When a Hf interstitial (Hf$_\text{i}$) in c-elemental silicon (charge 0, spin 1, about C3v symmetry, nucleus: Si with 4 Si at 2.34 to 2.46 Å and 1 Hf at 2.77 Å, 2.77 Å from the atom with the most spin, mean of 3 alike) is calculated with r2SCAN on HSE06 geometries (remark: the ground state is unsure; sensitive to the k-mesh; the isotropic part lacks core polarization), the isotropic ²⁹Si hyperfine coupling a is -4.94 MHz and the axial ²⁹Si hyperfine coupling b (A∥ = a + 2b) is -5.93 MHz.
We ran HSE on interstitial Co in 4H-SiC (P63mc) (4H polytype, charge 0, spin 1/2, about Cs symmetry, nucleus: Si with 4 C at 1.86 to 1.98 Å and 1 Co at 2.24 Å, 2.24 Å from the atom with the most spin) (remark: this charge is never the stable one; the isotropic part lacks core polarization) and found that its isotropic ²⁹Si hyperfine coupling a is 11.5 MHz and its axial ²⁹Si hyperfine coupling b (A∥ = a + 2b) is -0.24 MHz.